## TiRuNiZn in Pmmm
rSCAN results
DOS within ~0.2 eV of EF: 0.235 states/eV per atom
Fermi velocity averaged over the Fermi surface: 3.749 10⁵ m/s